At the r2SCAN+rVV10 level, RuZnF7 [P-3] shows a volume of 12 Å³/atom.
At the r2SCAN level, Mg14AlCr3O48C14 [R3] shows a density of 3.22 g/cm³, an energy above competing phases of 26 meV/atom and a cohesive energy of 5.75 eV/atom.
According to r2SCAN, Cu4Nb [Immm] has a density of 9.01 g/cm³, an energy above competing phases of 47 meV/atom, a cohesive energy of 4.37 eV/atom and a states at Fermi level of 0.50 per eV per atom.
At the r2SCAN+U level, KY2NiO4 [C2/m] shows a largest atomic moment of 0.94 μB, a magnetisation of 0.00 T and a lead of parallel spins over the best other order of -3.4 meV per magnetic atom.
At the HSE06 level, CuCdO2 [P2/c] shows a calculated band gap of 1.2 eV.
According to r2SCAN, MnRu3 [Pm-3m] has a formation energy of 0.0 eV/atom.
At the r2SCAN level, BaCoTe3 [Pbcm] shows a formation energy of -0.7 eV/atom.
At the r2SCAN level, Sn2AuNb [P21/m] shows a calculated band gap of 0.0 eV.
According to r2SCAN, Ni2WV [R-3m] (remark: the magnetic order is undecided) has a largest atomic moment of 0.57 μB, a magnetisation of 0.00 T, a size of the spin polarisation at Fermi level of 0.00 % and a lead of parallel spins over the best other order of -1 meV per magnetic atom.
As measured, ZnGa2Te4 (defect chalcopyrite, I-4) has a density of 5.67 g/cm³ (structure assignment uncertain). According to r2SCAN+rVV10, zinc gallium telluride [Pc] has a density of 5.62 g/cm³, an energy above competing phases of 9 meV/atom and a cohesive energy of 2.98 eV/atom.
According to r2SCAN, Cu4BaO5 [C2/m] has a formation energy of -1.2 eV/atom.
According to r2SCAN, GaFeGe2 [P-3m1] (remark: the magnetic order is undecided) has a magnetic moment of 0.6 μB/atom.
At the r2SCAN level, Sn2Al3F17 [Cm] (remark: the crystal is unstable) shows an energy to give off F2 of 4.46 eV per molecule.
According to r2SCAN+rVV10, TiHfSe3 [C2/m] has a volume of 22 Å³/atom.
At the r2SCAN level, SrLaCuN2 [P4mm] shows a magnetic moment of 0.0 μB/atom.
According to r2SCAN+U, ZrNi2O4 [P1] has a density of 5.94 g/cm³ and an energy above competing phases of 99 meV/atom.
According to r2SCAN, the (10-10) surface plane of BaNaAs [P63/mmc] has a surface energy of 0.5 J/m2.
According to r2SCAN+rVV10, Cu3YSb3 [P63/mmc] has a magnetic moment of 0.0 μB/atom.
At the r2SCAN+U+rVV10 level, PdFeBi2O6 [P-1] shows a largest atomic moment of 3.84 μB, a magnetisation of 0.00 T and a lead of parallel spins over the best other order of -99 meV per magnetic atom.
At the r2SCAN+U+rVV10 level, VTa2O7 [C2/c] shows a volume of 11 Å³/atom.
At the r2SCAN+U level, ilmenite-type MnNiO3 [R-3] shows a bulk modulus of 206 GPa.
At the the learned potential PET-MAD, at its own relaxed structure and not DFT's level, Sn2InAu2 [P63/mmc] shows a volume in a learned potential, at its own relaxed structure of 23.97 Å³ per atom, a formation energy in a learned potential, at its own relaxed structures of -0.129 eV per atom and an energy above rivals in a learned potential, at its own relaxed structures of 43 meV per atom.
At the r2SCAN level, Fe3Ta [R-3m] shows a shear modulus of 63 GPa and a Young's modulus of 170 GPa.
According to r2SCAN, Co2Ga2Ge [P-3m1] has a formation energy of -0.1 eV/atom.